Computed values

Within RPBE, the (101)[010] symmetric tilt grain boundary in C11b MoSi2 (tension normal to the boundary at 0 K, lateral lattice fixed, 30-site bicrystal, minimum width 3.2 Å, boundary spacing 15 Å, 450 eV cutoff) (remark: not checked against measurements; usually a few % past an instability) is found to have an ideal tensile strength (ITS, max. normal stress) of 35.1 GPa. An O atom (bonded to 2 In and 3 Zn; 3.40 Å from the defect) at an O vacancy (charge 0; the missing O was bonded to 1 In and 3 Zn; nearest metals Zn at 1.6 Å, Zn at 1.8 Å, Zn at 1.8 Å, In at 2.6 Å and Zn at 3.1 Å) in amorphous In-Zn oxide (In:Zn = 1:3) was studied in DFT-r2SCAN (remark: such values missed their lab check; a learned potential made the glass), where its ¹⁷O quadrupole coupling constant (C_Q) equals -1.83 MHz and its quadrupolar asymmetry parameter ηQ equals 0.53. gaseous SiOF(OH) (name: fluoro(hydroxo)oxosilicon) was studied in G0W0@ωB97X-D3(BJ)//ωB97X-D3(BJ), where its ionization energy of occupied level 7, counted from the highest, degenerate levels grouped equals 17.5 eV and its ionization energy of occupied level 8, counted from the highest, degenerate levels grouped equals 18.9 eV. Within r2SCAN with HSE06 band edges, Si on the P site in ordered In0.5Al0.5P (P-4m2) (remark: a charge may not be stable; this method missed its lab check) is found to have an upper limit of the stable charge-state range of 1 e. Within r2SCAN ΔSCF on HSE06 geometries, an O atom (bonded to 1 Si at 1.57 Å and 1 Al at 1.90 Å with an angle of 151°; bonded to the added Si; 0.4 Å into the amorphous Al2O3 from the interface) at a Ga dangling bond (backed by two As and one O) with Si in place of the Ga (charge +2; 0.9 Å into the In0.5Ga0.5As from the interface) in a stack of Al2O3/In0.5Ga0.5As(001) with the substrate ending in a cation plane (remark: atoms' shifts narrowly missed their lab check; one small model of the interface; the alloy is an ordered stand-in; includes a wider rearrangement of the stack; the defect has rebonded away from its first site) is found to have an O 1s XPS peak shift toward higher binding energy from the average position inside the amorphous Al2O3 before the defect is introduced of 0.36 eV. An O atom (bonded to 1 In and 4 Zn at 2.04 to 2.21 Å) in a-In-Zn-O (cation ratio In:Zn = 1:1) (defect-free, melt-quenched sample 5) was studied in HSE06 on r2SCAN geometries (remark: such values missed their lab check; a learned potential made the glass), where its ¹⁷O quadrupole coupling constant (C_Q) equals 1.39 MHz. Within DFT-r2SCAN, a defect pair of Ge on the Ga site and Sc on the Ga site in wurtzite gallium mononitride (q = +1) is found to have a Bader atomic charge at a single Ga site (distance to defect centre: 3.6 Å) of 1.61 e, a mean Bader charge on 4 Ga atoms at 4.2 Å from the defect centre of 1.62 e and a Bader atomic charge at a single Ga site (distance to defect centre: 4.8 Å) of 1.62 e. A defect pair of Ge on the Al site and Zn on the Al site in alpha-aluminum(III) oxide (R-3c) (charge +1, spin 1/2, about C1 symmetry, nucleus: O with 4 Al at 1.86 to 1.98 Å, 4.62 Å from the atom with the most spin) was studied in DD-PBE0 on HSE06 geometries, where its isotropic ¹⁷O HFCC equals -3.58 MHz, its axial component of the ¹⁷O hyperfine tensor, (A∥ − A_iso)/2 equals -4.49 MHz, its ¹⁷O quadrupolar coupling constant CQ equals 2.02 MHz and its Voronoi atomic spin population ρ equals 0.025 electrons. Within DFT-r2SCAN, hexagonal InN (P63mc) in which C substitutes for 2.78% of the In (dopant concentration 8.9×10²⁰ cm⁻³) (periodic array of neutral dopants, at the undoped r2SCAN lattice, site symmetry m) (remark: not checked against measurements) is found to have a difference in Fermi level depth in the conduction band (with SOC minus without, undoped host, rigid bands, equal electron count) of -0.002 eV. An O atom (of a hydroxyl; neighbours In at 2.11 Å (which has 6 O), In at 2.24 Å (6 O), In at 2.40 Å (5 O); H at 1.022 Å; 1.02 Å from the defect) at interstitial H (charge -1; as a hydroxyl; nearest metals In at 2.4 Å, In at 2.5 Å, In at 2.7 Å, In at 2.9 Å and In at 2.9 Å) in amorphous In2O3 was studied in r2SCAN ΔSCF (remark: a learned potential made the glass; it may ionize in a larger cell; metals trap two of the electrons, and in HSE06 such forms are almost never as stable as charge +1; includes a lasting rearrangement of the glass; without the cell's charged background, about 0.2 eV higher per unit of positive charge), where its oxygen 1s core-level binding energy minus its mean value in the film without defects equals 1.09 eV. Within RPBE//r2SCAN+rVV10, the reaction Pd* + 2 Cl* + 2 THF(g) → Pd vacancy + PdCl2(THF)2(g) at a top Pd atom (originally bonded to 4 Cl) on α-PdCl2, (110) surface (in-plane supercell area: 1.55 nm2) (remark: not checked against measurements) is found to have a total reaction energy per atom removed of 1.09 eV. a short-circuited Mo(110)/Hf0.5Zr0.5O2(001)/Mo(110) capacitor with a polar Pca2_1 film (8 cation planes thick, ordered alloy, bcc Mo strained to fit the film, abrupt single-domain model, polarization counted from cubic fluorite, with Pt in place of the metal of the electrode's first plane at its top interface, at the top electrode) was studied in PBEsol on r2SCAN+rVV10 geometries (remark: the same calculation in r2SCAN+rVV10 missed its lab check; an electrode reconstructed; includes any change in the interface's bonding), where its switching-induced shift of the electron injection barrier (P away from minus toward the electrode) equals -0.93 eV. Within r2SCAN+rVV10//rev-vdW-DF2, CH3CH(CH2)NC(CH2)NCH(CH3)CH3* on NiSi(010) (Ni/Si termination, cell with b < a < c) (remark: the same calculation in rev-vdW-DF2 missed its lab check; the surface itself rearranges) is found to have a formation energy relative to CH4(g), NH3(g) and H2(g) of 5.23 eV. Within r2SCAN+rVV10, the 16-formula-unit cell of α-PbO2-phase TiO2 containing 3 Ta and 1 Li in place of Ti atoms (energetically preferred among sampled configurations, mechanically free) (remark: this method missed its lab check; the rutile cell can't hold a distortion that may lower it; these methods wrongly put other TiO2 phases below rutile; the α-PbO2-type cell's phonons weren't tested) is found to have an energy with the rutile phase taken as zero of -18.0 meV per formula unit. An O atom (bonded to 3 Ga; 3.02 Å from the defect) at an O vacancy holding two H (charge +2; as one H on metal and a hydroxyl; the missing O was bonded to 3 Ga; nearest metals Ga at 1.8 Å, Ga at 1.8 Å, Ga at 2.5 Å, Ga at 3.3 Å and Ga at 3.4 Å) in a-Ga-Zn-O (cation ratio Ga:Zn = 5:1) was studied in DFT-r2SCAN (remark: not checked against measurements; a learned potential made the glass; without the cell's charged background, about 0.2 eV higher per unit of positive charge; with the core hole its sign may differ), where its O 1s BE shift (initial state only) vs. mean O BE of the defect-free film equals 0.93 eV and its initial-state oxygen 1s core-electron binding energy minus that of the same atom without the defect equals 0.41 eV. Within PBEsol + Landauer transport, the bcc Mo Σ9 (221)[1-10] symmetrical tilt grain boundary containing Sn (solute in place of Mo, solute density per area 1.12 nm⁻²) (remark: the same calculation in r2SCAN missed its lab check on pure metals' clean boundaries; may not be converged) is found to have a solute-induced increase in specific grain boundary resistance of -0.007 fΩ m², a specific resistance of 0.839 fΩ m², an average electron reflection coefficient of 50.9 % and a G/A (Landauer) of 0.6075 ×10¹⁵ S/m².